Computed values

We ran r2SCAN on RbAgRhF6 (P312) and found that its main component Vzz of the EFG tensor at Rh is 19.2 ×10²¹ V/m², its EFG asymmetry (Rh) is 0.00, its main component Vzz of the EFG tensor at F is 15.3 ×10²¹ V/m² and its EFG asymmetry (F) is 0.39.
When triclinic C₁₇H₁₇ClO₄ (P1̄) is calculated with r2SCAN+rVV10, the ΔHf is -0.24 eV atom⁻¹.